First-principles data

| Formula | Symmetry | System | Method | Result |
|---|---|---|---|---|
| CBiO₃ | #166 | - | TASK | calculated smallest direct gap 3.080 eV |
| Cs2TeCl4I2 | I4/mmm | neutral I-on-Te antisite, 36-atom cell, from the pure elements | PBEsol | defect formation energy 2.42 eV |
| BaY3Ru | P63/mmc | (10-10) surface, 13.4 Å film | PBEsol | surface energy γ 0.62 J m⁻² |
| SnPd | #194 | (10-10) facet, t_film = 14.1 Å | PBEsol | work function 4.23 eV |
| Cr₄TaSc | #216 | molybdenum atom occupying a tantalum lattice site, 25% Mo-doped | TM | DOS near EF (about ±0.4 eV) 0.633 states/eV per atom |
| InAu₂Ni | #139 | - | HISS | DOS near EF (about ±0.2 eV) 0.303 states/eV per atom; average Fermi velocity 12.42 10⁵ m/s |
| ReMnSr₂Si₂ | #115 | - | r2SCAN | net magnetization 0.49 Bohr magnetons per atom |
| Pd₃K₂Se₄ | #69 | (110) facet, t_film = 10.9 Å | HSE06 | work function 4.51 eV |